According to one-shot HSE06 on r²SCAN+rVV10 orbitals and geometries, a polar o-phase (Pca21) Hf$_{0.5}$Zr$_{0.5}$O$_2$ (001) film with 6 layers of metal ions and vacuum on both sides (polar axis c, Hf and Zr in alternate planes, 1×2 cell, with 2 × (OH⁻ added on the positive face and H⁺ added on the negative face), doped with 2 Y for Hf and 1 O vacancy per 53 Å² cell, dopants in the outermost cation layer at the polarization's positive face) (remark: not checked against measurements; includes a lasting rearrangement of the host) has a dopant solution energy (bixbyite Y$_2$O$_3$ consumed, monoclinic HfO$_2$ formed) of -0.267 eV per Y.
At the one-shot HSE06 on r²SCAN+rVV10 orbitals and geometries level, a free-standing (101) film of 6 cation layers cut from tetragonal (P42/nmc) HfO2 (indexed on a 3.6 × 3.6 × 5.2 Å cell, 1×2 cell, bare, doped with 2 Y for Hf and 1 O vacancy per 89 Å² cell, dopants in the middle layers) (remark: not checked against measurements; the doped film is only metastable) shows a dopant solution energy (bixbyite Y$_2$O$_3$ consumed, monoclinic HfO$_2$ formed) of -0.315 eV per Y.
At the one-shot HSE06 on r²SCAN+rVV10 orbitals and geometries level, a polar o-phase (Pca21) ZrO$_2$ (100) film with 6 layers of metal ions and vacuum on both sides (polar axis c, 1×2 cell, bare, doped with 2 Y for Zr and 1 O vacancy per 51 Å² cell, dopants in the middle layers) (remark: not checked against measurements; the doped film is only metastable) shows a dopant solution energy (bixbyite Y$_2$O$_3$ consumed, monoclinic ZrO$_2$ formed) of 0.611 eV per Y.
At the one-shot HSE06 on r²SCAN+rVV10 orbitals and geometries level, a free-standing (0001) film of 7 cation layers cut from α (corundum, R-3c) Al2O3 (indexed on a 4.8 × 4.8 × 13.0 Å cell, 2×2 cell, bare, doped with 1 Y for Al per 78 Å² cell, dopants in the middle layers) (remark: not checked against measurements) shows a solution energy (taking up bixbyite Y2O3 and giving off corundum) of 2.642 eV per Y.